compound, symmetry, system, functional, remark, result
InAlP2 (space group P-4m2) in which Cd replaces 6.25% of the In atoms (6.8×10²⁰ cm⁻³), -, "ordered alloy, neutral dopants in a periodic supercell, undoped r2SCAN lattice parameters, without SOC", r2SCAN, not checked against measurements, "scattering potential of the dopant for valence band holes (product of cell volume and r.m.s. matrix element, wave vector change 0.55 Å⁻¹, 0.19 eV from the band edge) 76 eV Å³"
hydroxylated (0001) slab of wurtzite ZnO (bridging OH: 5.6 nm⁻²), -, "Cl atom (in ClHOSn; bonded to Sn) of the adsorbed product of the step O-SnCl3* + H2O → O-SnCl2(OH)* + HCl (earlier: SnCl4 binds at O-H and loses Cl as HCl), surface coverage 0.92 nm⁻²", PBEsol ΔSCF on r²SCAN+rVV10 geometries, "its lab check passed, but had no case like this; the slab has an unscreened polarization field; the slab's own field lowers the top's lines by roughly 0.2 eV against the substrate's; the product may have lower forms; less sure, as electrons probably drifted into a level that the hole pulls down", "Cl 2p3/2 BE (vs. E_vac of the adsorbate-free surface, one-point calibration to experiment) 202.24 eV"
amorphous indium-gallium oxide (3:1 In:Ga), -, "Ga atom (bonded to 4 O; 3.53 Å from the defect) at an O vacancy (charge 0; the missing O was bonded to 2 In and 1 Ga; nearest metals In at 1.6 Å, Ga at 1.6 Å, In at 2.3 Å, In at 3.2 Å and Ga at 3.5 Å)", HSE06 on r²SCAN geometries, "such values missed their lab check; a learned potential made the glass; the sign means little, as η is near 1", ⁷¹Ga quadrupolar coupling constant C_Q 10.8 MHz
O vacancy with added N near the Al2O3/In0.5Ga0.5As(110) interface, -, "on the amorphous Al2O3 side, 0.3 Å from interface 1 between Al2O3 and the top (110) face of In0.5Ga0.5As", HSE06, one site in one model; one charge is only metastable; the glass itself may hold the carrier; includes a wider rearrangement of the stack; this method missed its lab check, defect transition level (0/-1) above E_V of In0.5Ga0.5As 0.88 eV
"cleavage of hydrogen from surface-bound CH3N(CH2)CH2, with CH3N(CH)CH2 and H both staying adsorbed, on NiAl(100) terminated by aluminum", -, -, rev-vdW-DF2, -, "d_TS(C-H), breaking bond 1.57 angstrom; imaginary frequency of the transition state (magnitude, rigid slab) 612 cm^-1; transition-state net Bader charge of the adsorbate -1.52 e; ΔZPE‡ (forward) -0.17 eV"
the reaction Ir(acac)(CO)2* → Ir(acac)(CO)* + CO* on Ir(211) precovered with 1.6 acac per nm², -, "1.82 nm² cell, acac: acetylacetonate", RPBE//rev-vdW-DF2, "the layer has a lower arrangement that the search missed; the layer rearranges into a higher form than its reference, and a lower one may exist; the search may have missed a lower arrangement of the layer; the top lies below the separated reactants or products", "TS energy vs. gas-phase reactant -0.60 eV; transition-state energy relative to that on the clean surface, both referenced to the gas phase 1.39 eV"
4H-SiC, "P6_3mc, #186", "Zn(Si) defect, Si_h site, net magnetic moment 1 μB when the charge is -1 and 0 μB when it is -2", DD-r²SCAN + one-dimensional multiphonon theory with HSE06 coupling, "from an extrapolated curve; other routes probably dominate; such values missed their lab check badly, and real capture can be far faster", "σ_p (direct multiphonon, 300 K, q = -2) 7.1e-18 cm²"
amorphous GeSe network, -, "reaction Ge-Ge + H2S → Ge-SH + H-Ge of one molecule with one Ge-Ge bond, representative site, bond length 2.72 Å, first shell of attacked Ge: 2 Se + 1 Ge, first shell of leaving Ge: 2 Se + 2 Ge at 114°, 115°, 127° to the bond", rev-vdW-DF2 on r²SCAN+rVV10 geometries, "barely checked against measurements; a learned potential made the glass; other bonds change too; probably about 0.2 eV too low, to judge by coupled cluster on molecules", energy barrier relative to the most stable pre-reaction complex at the bond 0.27 eV
GaN, -, "Mg(Ga)–F(i) center, charge -1, spin 1/2, about Cs symmetry, nucleus: Ga with 4 N at 1.95 to 1.96 Å, 1.95 Å from the atom with the most spin, mean of 2 alike", PBEsol on HSE06 geometries, -, C_Q(⁶⁹Ga) 16.9 MHz; Voronoi atomic spin population ρ -0.005 electrons
(101) surface of α-cristobalite SiO2 with 4.9 Q³ silanols/nm², -, "band of the rock of CH3 bonded to N (mixed with the antisymmetric deformation of CH3 bonded to N; the 2nd highest in wavenumber of 4 such; one mode per cell) at the reacting site after the step O-SiMe3* + SiH(NMe2)3 → O-SiH(NMe2)2* + SiMe3(NMe2) (earlier: SiMe3(NMe2) binds at O-H and loses NMe2 as HNMe2), A_cell = 1.6 nm²", r²SCAN+rVV10, such values missed their lab check in r2SCAN+rVV10; the product may have lower forms, band position (harmonic approximation) 1284 cm^-1
Si(111):Br (1 Br per top Si), -, "etch step (*Si)3SiBr + HF(g) → (*Si)2SiBrF + *SiH (HF breaking the Si-Si back bond), 1.15 nm² slab model", HSE06-D3(BJ)//r²SCAN+rVV10, "its k-points omit Γ, so the gap may be too wide; other bonds change too; the product probably lies well above its usual form", "calculated band gap of the thin slab with adsorbed products, including surface states 1.88 eV"
H* on Co/Si-terminated CoSi(100) bearing 15.4 H* per nm², -, lateral cell area: 1.56 nm², RPBE//rev-vdW-DF2, the same calculation in rev-vdW-DF2 missed its lab check on clean surfaces, formation energy with H2(g) as the reference state 0.14 eV
HfZrO4, "Pc, #7", "Ti(Hf)–H(i) center, polar orthorhombic phase, Hf and Zr in alternate (001) planes, charge 0, spin 1/2, about C1 symmetry, nucleus: Hf with 7 O at 2.02 to 2.26 Å, 3.99 Å from the atom with the most spin", HSE06, hardly checked against measurements for such a metal; the isotropic part lacks core polarization, ¹⁷⁷Hf principal hyperfine coupling constant (smallest in magnitude) 1.13 MHz; principal component of A(¹⁷⁷Hf) with the second-largest magnitude 1.19 MHz; ¹⁷⁷Hf HFC principal value A_ii (greatest in magnitude) 1.54 MHz
"NH2 adsorbed on Ge(100)-(2×1), with one SH and one H on each dimer, and every SH on the same side of the row", -, "coverage 0.78 per nm², reacted: NH3 (with H from the surface, on Ge)", r²SCAN+rVV10, "not checked against measurements; electrons probably enter the slab's conduction band, so it's sensitive to the cell and method; other products may be lower", reactive adsorption energy E_ads vs. gas-phase adsorbate (more negative = stronger binding) -2.12 eV
isolated Zn atom on a single MoTe2 layer, -, -, r²SCAN+rVV10, -, "shortest distance to an Te atom at the most stable adsorption site 3.44 angstrom; adatom height at the lowest-energy site, relative to the outermost atom of the clean surface 2.77 angstrom; Bader charge at the lowest-energy site 0.04 e; unsigned Hirshfeld spin moment of the adatom in its ground-state adsorption site 0.00 μB"
"near-interfacial germanium vacancy in a SiO2/Si0.5Ge0.5 heterostructure ((001) orientation, Si0.5Ge0.5 strained to match Si)", -, "4.9 Å from interface 2 on the Si0.5Ge0.5 side, at a site with 2 Ge and 2 Si nearest neighbours", r2SCAN, one site in one model; not converged with the cell's size; the same calculation in HSE06 missed its lab check, U_eff (q = +1) 0.34 eV; U_eff (q = 0) 0.29 eV
Si-Ge bond oxidation in an aqueous medium with HO2⁻ as the oxidant (SiGe represented by a Si(GeH3)(OH)F-GeH3 cluster), -, "with 3 extra water molecules treated explicitly, 1 mol L⁻¹ etchant, oxidation via a multistep mechanism", PBE0-D3(BJ)/SMD//B3LYP-D4, this method missed its lab check; ωB97M-V's barriers for Ge and SiGe are far above those from measured etch rates, activation free energy at 25 °C (largest rise from the reactants or any earlier minimum) 44.7 kJ/mol; log10 of the per-bond transition state theory rate in s⁻¹ at 25 °C in 1 M etchant 5.0
amorphous gallium-zinc oxide (1:2 Ga:Zn), -, "O atom (bonded to 3 Ga; 2.02 Å from the defect) at an O vacancy (charge 0; the missing O was bonded to 3 Ga; nearest metals Ga at 1.4 Å, Ga at 1.7 Å, Ga at 2.4 Å, Zn at 3.4 Å and Zn at 3.7 Å)", r2SCAN, not checked against measurements; a learned potential made the glass; includes a lasting rearrangement of the glass; with the core hole its sign may differ, initial-state O 1s core-level binding energy shift relative to the O average in the defect-free film 0.40 eV; initial-state ΔBE(O 1s) vs. the same atom without the defect 0.26 eV
amorphous La2Si2O7 network, -, "one He atom, static, min.-energy site, 1 cell, d(center–nearest atom) = 2.55 Å in pristine glass, min. contact d(He···O) = 2.59 Å", r²SCAN+rVV10, a learned potential made the glass, q_Bader(He) -0.02 e; Δr_max of the host atoms 0.05 angstrom; energy cost of deforming the glass 0.01 eV
amorphous form of Ga2O3, -, "O atom (bonded to 3 Ga at 1.81 to 2.25 Å), pristine, quenched model 8", HSE06 on r²SCAN geometries, such values missed their lab check; a learned potential made the glass, ¹⁷O C_Q 5.78 MHz
CH3CH2CH2CH on Al/Cu-terminated θ-CuAl2(101), -, -, r²SCAN+rVV10//rev-vdW-DF2, the same calculation in rev-vdW-DF2 missed its lab check, "formation energy (reference species: CH4(g), H2(g)) 3.11 eV"
protonolysis reaction SiH2Cl2(g) + CH3SH(g) → SiH2ClSCH3(g) + HCl(g), -, -, ωB97X-D3(BJ), -, S(products) − S(reactants) at 298 K and 1 bar -9.2 J/(mol K); reaction zero-point energy change ΔE_ZPE -4.0 kJ/mol
amorphous gallium-zinc oxide (1:1 Ga:Zn), -, "Zn atom (bonded to 4 O; 3.86 Å from the defect) at an O vacancy (charge 0; the missing O was bonded to 2 Ga and 1 Zn; nearest metals Ga at 1.5 Å, Ga at 1.6 Å, Zn at 2.3 Å, Zn at 3.3 Å and Ga at 3.6 Å)", LAK on r²SCAN geometries, such values missed their lab check; a learned potential made the glass, ⁶⁷Zn quadrupolar coupling constant C_Q -19.5 MHz
"fluorinated monoclinic HfO2(-111), with 18.3 F per nm²", -, "ligand transfer F* + SiFCl3 → Cl* + SiF2Cl2, which hands Cl to a top Hf atom (originally bonded to 5 F and 3 O), 1.31 nm² cell", rev-vdW-DF2//r²SCAN+rVV10, "r2SCAN+rVV10 missed its lab check on barriers; other bonds change too; the barrier may be largely the molecule's release from another site; the product has a lower form; the starting site has a lower form; the surface is metastable, as it has a lower form", "highest overall barrier between any state and a later state, with the desorption step counted 1.15 eV"